{"formula": "AgNO3", "sg": "P21212", "case": "(001) surface, 15.3 Å film", "xc": "PET-OMAD-S (machine-learned potential)", "specific surface energy [J m⁻²]": 0.20}
{"formula": "ZnCoLa (10-10)", "sg": "P-62m, hexagonal", "case": "t_film = 6.1 Å", "xc": "r²SCAN+rVV10", "specific surface energy [J m⁻²]": 1.36}
{"formula": "ordered In0.5Ga0.5N (100)", "sg": "Pmc2_1, orthorhombic", "case": "t_film = 8.3 Å", "xc": "PET-OMAD-S (machine-learned potential)", "specific surface energy [J m⁻²]": 1.53}
{"formula": "InTa4 (100)", "sg": "C2/m, monoclinic", "case": "t_film = 13.5 Å", "xc": "PET-MAD-S 1.6 (machine-learned potential)", "specific surface energy [J m⁻²]": 3.45}